## orthorhombic Fe4Si3Ge3 [C222, #21]
TPSSh results
calculated band gap: 0.66 eV

## C7H8N4Se [P21]
rMGGAC results
remark: doubtful
electron effective mass: 5.79 electron masses

## trigonal SnSi4C [P3m1, #156], -2% biaxial strain in the (0001) plane
rev-vdW-DF2 results
calculated band gap: 0.00 eV

## InSbSe4 [P-1]
rVV10 results
formation energy: -0.23 eV per atom